Calculated properties

[r2SCAN+rVV10] Ni4PtFe (P2/m, monoclinic): average volume per atom = 11.6 Å^3/atom
[r²SCAN] ReRb2Br6 (Fm-3m, cubic) (remark: not the ground state): average volume per atom = 33.0 Å^3/atom
[EAM (force field)] Cu3Ag2 (I4/mmm, tetragonal): average volume per atom = 14.4 Å^3/atom
[r²SCAN] Al4PdAg3Mg2 (P1, triclinic): average volume per atom = 17.0 Å^3/atom
[r²SCAN] In2BP3 (I-4m2, tetragonal): average volume per atom = 20.4 Å^3/atom
[PBEsol] Al3In2PAs4 (Cm, monoclinic): average volume per atom = 24.2 Å^3/atom
[PET-OMat-S (machine-learned potential)] Pt8Al (I4/mmm): average volume per atom = 15.3 Å^3/atom
[r2SCAN+rVV10] Fe4Co (Fmmm): average volume per atom = 11.4 Å^3/atom